[LAK on r²SCAN geometries] amorphous mixed oxide of indium, gallium and zinc in the atomic proportions 4:2:3, Zn atom (bonded to 4 O; 3.67 Å from the defect) at an O vacancy (charge 0; the missing O was bonded to 3 In and 1 Zn; nearest metals In at 1.9 Å, In at 2.2 Å, Zn at 2.3 Å, In at 2.3 Å and Zn at 3.2 Å) (remark: such values missed their lab check; a learned potential made the glass; it may ionize in a larger cell): ⁶⁷Zn quadrupole coupling constant (C_Q) = 16.0 MHz
[LAK on r²SCAN geometries] amorphous indium zinc oxide with an atomic In:Zn ratio of 5:1, Zn atom (bonded to 4 O at 1.92 to 2.05 Å), quenched sample no. 1, free of defects (remark: such values missed their lab check; a learned potential made the glass): ⁶⁷Zn quadrupole coupling constant (C_Q) = 20.2 MHz
[r2SCAN] amorphous mixed oxide of indium, gallium and zinc in the atomic proportions 1:1:4, Zn atom (bonded to 4 O at 1.98 to 2.00 Å), quenched sample no. 1, free of defects (remark: such values missed their lab check; a learned potential made the glass; the sign means little, as η is near 1): ⁶⁷Zn quadrupole coupling constant (C_Q) = 14.7 MHz, EFG tensor asymmetry = 0.98
[LAK on r²SCAN geometries] a-InGaZnO₄ model prepared by cooling at 270 K/ps, Zn atom (bonded to 4 O; 3.42 Å from the defect) at interstitial H (charge -1; as a hydroxyl; nearest metals Ga at 2.5 Å, Ga at 2.6 Å, Zn at 2.6 Å, Ga at 2.8 Å and Zn at 2.9 Å) (remark: such values missed their lab check; a learned potential made the glass; it may ionize in a larger cell; metals trap two of the electrons, and in HSE06 such forms are almost never as stable as charge +1; the sign means little, as η is near 1): ⁶⁷Zn quadrupole coupling constant (C_Q) = 20.4 MHz
[HSE06 on r²SCAN geometries] amorphous indium zinc oxide with an atomic In:Zn ratio of 1:5, Zn atom (bonded to 4 O; 2.50 Å from the defect) at interstitial H (charge +1; as a hydroxyl; nearest metals Zn at 2.5 Å, Zn at 2.5 Å, Zn at 2.6 Å, Zn at 2.7 Å and Zn at 2.8 Å) (remark: such values missed their lab check; a learned potential made the glass; includes a lasting rearrangement of the glass): ⁶⁷Zn quadrupole coupling constant (C_Q) = 14.3 MHz
[HSE06 on r²SCAN geometries] amorphous In-Zn oxide (In:Zn = 1:2), Zn atom (bonded to 4 O; to 5 O without the defect; 3.96 Å from the defect) at an O vacancy holding one H (charge +1; as H on metal; the missing O was bonded to 1 In and 3 Zn; nearest metals Zn at 1.6 Å, Zn at 2.3 Å, In at 2.3 Å, Zn at 2.9 Å and Zn at 3.6 Å) (remark: such values missed their lab check; a learned potential made the glass; includes a lasting rearrangement of the glass): ⁶⁷Zn quadrupole coupling constant (C_Q) = 16.9 MHz
[r2SCAN] amorphous Ga-Zn oxide (Ga:Zn = 1:1), Zn atom (bonded to 4 O; 3.48 Å from the defect) at an O vacancy (charge 0; the missing O was bonded to 3 Ga; nearest metals Ga at 1.5 Å, Ga at 1.7 Å, Ga at 2.7 Å, Zn at 3.1 Å and Zn at 3.2 Å) (remark: such values missed their lab check; a learned potential made the glass; the sign means little, as η is near 1): ⁶⁷Zn quadrupole coupling constant (C_Q) = 14.2 MHz, EFG tensor asymmetry = 0.95
[HSE06 on r²SCAN geometries] amorphous In-Ga-Zn oxide (In:Ga:Zn = 1:3:2), Zn atom (bonded to 5 O; to 4 O without the defect; 2.70 Å from the defect) at interstitial H (charge +1; as a hydroxyl; nearest metals Ga at 2.3 Å, Zn at 2.4 Å, Zn at 2.7 Å, Zn at 2.7 Å and Ga at 3.2 Å) (remark: such values missed their lab check; a learned potential made the glass): ⁶⁷Zn quadrupole coupling constant (C_Q) = 15.2 MHz
[HSE06 on r²SCAN geometries] amorphous gallium zinc oxide with an atomic Ga:Zn ratio of 1:5, Zn atom (bonded to 4 O; 3.49 Å from the defect) at an O vacancy holding one H (charge +1; as H on metal; the missing O was bonded to 2 Ga and 1 Zn; nearest metals Ga at 1.7 Å, Zn at 1.8 Å, Ga at 3.0 Å, Zn at 3.5 Å and Zn at 3.5 Å) (remark: such values missed their lab check; a learned potential made the glass; includes a lasting rearrangement of the glass): ⁶⁷Zn quadrupole coupling constant (C_Q) = -28.3 MHz
[r²SCAN with semicore states] amorphous mixed oxide of indium, gallium and zinc in the atomic proportions 1:1:2, Zn atom (bonded to 3 O at 1.85 to 1.93 Å), quenched sample no. 1, free of defects (remark: such values missed their lab check; a learned potential made the glass): ⁶⁷Zn quadrupole coupling constant (C_Q) = 52.8 MHz
[HSE06 on r²SCAN geometries] amorphous In-Ga-Zn oxide (In:Ga:Zn = 3:1:2), Zn atom (bonded to 4 O; 2.48 Å from the defect) at interstitial H (charge -1; as a hydroxyl; nearest metals Zn at 2.3 Å, Zn at 2.5 Å, In at 2.6 Å, In at 2.6 Å and In at 2.9 Å) (remark: such values missed their lab check; a learned potential made the glass; it may ionize in a larger cell; metals trap two of the electrons, and in HSE06 such forms are almost never as stable as charge +1): ⁶⁷Zn quadrupole coupling constant (C_Q) = -19.3 MHz
[HSE06 on r²SCAN geometries] amorphous mixed oxide of indium, gallium and zinc in the atomic proportions 2:1:2, Zn atom (bonded to 4 O at 1.92 to 2.04 Å), quenched sample no. 2, free of defects (remark: such values missed their lab check; a learned potential made the glass; the sign means little, as η is near 1): ⁶⁷Zn quadrupole coupling constant (C_Q) = -17.9 MHz